{"formula": "tetragonal Ga2BiSb", "sg": "P-4m2, tetragonal", "xc": "r²SCAN", "theoretical density [g/cm3]": 6.422, "average nearest-neighbor distance [Å]": 2.689, "average distance between Sb and its 4 nearest neighbours [Å]": 2.676, "average distance between Bi and its 4 nearest neighbours [Å]": 2.730}
{"formula": "cubic Na2OsZnC6N6", "sg": "Fm-3m, cubic", "xc": "TASK", "conduction-band effective mass [mₑ]": 1.21}
{"formula": "orthorhombic Zn3Al", "sg": "Cmmm, orthorhombic", "xc": "HSE", "remark": "doubtful: it relaxed to a cell whose proportions differ from the given one's by over 8%", "ΔEf [eV/atom]": 0.03}
{"formula": "NiPt5Cu4Ga2", "sg": "C2/m", "case": "at 12 GPa", "xc": "GGA-PBEsol", "lowest Γ-point phonon frequency excluding acoustic modes (imaginary reported as negative) [1/cm]": 26.86}
{"formula": "tetragonal Pd5AlGe", "sg": "P4/mmm, tetragonal", "xc": "LDA", "electronic DOS in a window of about ±0.2 eV centered on the Fermi energy [states/eV per atom]": 0.351}
{"formula": "NaCuSe", "sg": "Cmcm", "case": "at 2 GPa", "xc": "r²SCAN", "calculated lowest direct bandgap [eV]": 2.172}
{"formula": "monoclinic ordered Zn0.75Hg0.25Se0.5S0.25Te0.25", "sg": "Pm, monoclinic", "xc": "GGA-PBEsol", "VRH shear modulus G [GPa]": 22.75, "E_Hill [GPa]": 60.33, "highest Γ-point phonon frequency of the simulation cell [1/cm]": 263.9, "enthalpy of mixing ΔH_mix from the Pm end members Hg4Se2STe and Zn4Se2STe [meV/atom]": 21.55, "isotropic Poisson ratio (VRH)": 0.326, "longitudinal sound speed in the polycrystalline material [km s⁻¹]": 3.804}
{"formula": "Ba2PdCu", "sg": "R3m", "xc": "r²SCAN", "theoretical density [g/cm3]": 4.976, "average nearest-neighbor distance [Å]": 2.957, "unit cell dimension a [Å]": 4.519, "lattice constant c [Å]": 25.16, "⟨dNN⟩ (Pd site, 3-fold coordination) [Å]": 2.609}
{"formula": "orthorhombic WMoRu5Ir", "sg": "Amm2, orthorhombic", "xc": "AM05", "electronic DOS in a window of about ±0.2 eV centered on the Fermi energy [states/eV per atom]": 0.865}
{"formula": "monoclinic Ag2CdGeSeTe3", "sg": "Cm, monoclinic", "case": "ε = +2% along [100], all other strain components zero", "xc": "MACE-MPA-0 (machine-learned potential)", "strain-induced change in total energy [meV/atom]": 2.061, "applied uniaxial stress (σ > 0 for tension) [GPa]": 1.025}
{"formula": "hexagonal Mg2ZnO3", "sg": "P-6m2, hexagonal", "case": "(0001) in-plane biaxial strain of +2%", "xc": "GGA-PBEsol", "lowest Γ-point phonon frequency excluding acoustic modes (imaginary reported as negative) [1/cm]": 105.8, "mean phonon thermal conductivity κph at a temperature of 300 K [W/mK]": 23.18, "basal-plane (⊥ c) lattice thermal conductivity at T = 300 K [W/mK]": 21.41, "c-axis κ_lat at 300 K [W/mK]": 26.71, "orientation-averaged phonon thermal conductivity at 300 K for isotopically pure material [W/mK]": 23.75}
{"formula": "tetragonal YSbO2F2", "sg": "P-4m2, tetragonal", "xc": "LDA", "conduction-band effective mass [mₑ]": 0.47}
{"formula": "monoclinic ordered Mg0.75Cd0.25Se", "sg": "Cm, monoclinic", "xc": "GGA-PBEsol", "mean atomic volume [Å³ per atom]": 26.7}
{"formula": "CrB-type tantalum monoboride", "case": "+3% shear, axes [100] and [010]", "xc": "MACE-MPA-0 (machine-learned potential)", "strain-induced change in total energy [meV/atom]": 8.133, "shear component of the stress tensor [GPa]": 7.659}
{"formula": "tetragonal ordered Cs0.5K0.5NaTe", "sg": "P4mm, tetragonal", "xc": "PET-OMAD-S+D3(BJ) (machine-learned potential)", "elastic stiffness constant C44 [GPa]": 6.14, "isotropic Poisson ratio (VRH)": 0.310, "longitudinal sound speed in the polycrystalline material [km s⁻¹]": 2.841, "transverse acoustic velocity vT in polycrystalline form [km s⁻¹]": 1.491, "θD from the mean sound velocity [K]": 152.8}
{"formula": "trigonal RbNiBiF6", "sg": "P3, trigonal", "xc": "r²SCAN+rVV10", "remark": "doubtful: it relaxed to a cell whose proportions differ from the given one's by over 8%", "largest single-site spin moment (m_max) [μB]": 1.744}